orthorhombic Y₂NiTe [Cmcm, #63]
functional: DFT-r2SCAN
Te 5p electron count per atom (filled states): 4.5
mean energy of the filled tellurium 5p states measured from the Fermi level: -3.83 eV